DFT results

| Crystal | Space group | System | Functional | Remark | Result |
|---|---|---|---|---|---|
| tetragonal Ta5Ti3 | P4/mmm | - | DFT-LDA | - | electronic density of states near the Fermi level (within about 0.2 eV) 1.888 states/eV per atom |
| tetragonal Sc3Co2Zn | P4/mmm | - | GGA-PBEsol | - | electronic density of states near the Fermi level (within about 0.2 eV) 0.554 states/eV per atom; degree of spin polarisation around E_F 19.74 %; isotropic shear modulus μ (Hill approximation) 50.99 GPa; Hill-averaged Young's modulus 131.7 GPa; C11 174.6 GPa; C12 61.68 GPa |
| monoclinic Cu3AsS3Se | Cm | - | r2SCAN+D3(BJ) | - | electronic density of states near the Fermi level (within about 0.2 eV) 0.110 states/eV per atom |
| rhombohedral Sc4PtNi2Sn | R-3m | - | r2SCAN+rVV10 | - | electronic density of states near the Fermi level (within about 0.2 eV) 0.647 states/eV per atom |
| rhombohedral CuInSn6 | R-3 | uniaxial [1-100] strain of -3.6% | BEEF-vdW | doubtful | electronic density of states near the Fermi level (within about 0.2 eV) 0.411 states/eV per atom |
| tetragonal Sc5SiS4 | I4/m | - | rVV10 | - | electronic density of states near the Fermi level (within about 0.2 eV) 0.425 states/eV per atom |
| cubic AgPdSn | F-43m | - | GGA-PBEsol | - | electronic density of states near the Fermi level (within about 0.2 eV) 0.427 states/eV per atom; mean Fermi velocity ⟨v_F⟩ 10.33 10⁵ m/s; isotropic shear modulus μ (Hill approximation) 8.75 GPa; Hill-averaged Young's modulus 25.56 GPa; C11 118.3 GPa; C12 100.6 GPa |
| orthorhombic TiNb2 | Cmcm | - | HSE | - | electronic density of states near the Fermi level (within about 0.2 eV) 1.000 states/eV per atom |